DFT results

| crystal | symmetry | theory | N(E_F) [per eV per atom] |
|---|---|---|---|
| orthorhombic RhYZr₂ | Immm, orthorhombic | r²SCAN | 0.72 |
| orthorhombic Al₂La₃Zn₉ | Immm, orthorhombic | r²SCAN | 0.51 |
| monoclinic Ir₂La₆O | P2₁/c, monoclinic | r²SCAN | 0.74 |
| Sc6Ir7Ga16 | Fm-3m | r²SCAN | 0.52 |
| PdAu2Bi4 | C2/m | r2SCAN+rVV10 | 0.51 |
| C36 TaZn₂ | - | r²SCAN | 0.30 |
| monoclinic HfMn₂Te₆Tl₃ | C2/m, monoclinic | r2SCAN+rVV10 | 0.30 |
| Pt3As2 | Ibam | r²SCAN | 0.26 |
| orthorhombic Ba₂GeLi₄Si | Pmm2, orthorhombic | r²SCAN | 0.079 |
| rhombohedral S₃Sc₈Se₄Si | R3̄m, rhombohedral | r²SCAN | 0.45 |
| Co2Al | Cmcm | r²SCAN | 0.70 |
| cubic Si₂₃Sr₄ | Pm3̄n, cubic | r²SCAN | 0.43 |
| La3BiTe2 | Immm | r2SCAN+rVV10 | 0.55 |
| rhombohedral Ir₂PtRh | R3m, rhombohedral | r²SCAN | 1.15 |
| monoclinic Au₂In₅Y₄ | P2/m, monoclinic | r²SCAN | 0.56 |
| monoclinic AuBa₃Pd | C2/m, monoclinic | r²SCAN | 0.64 |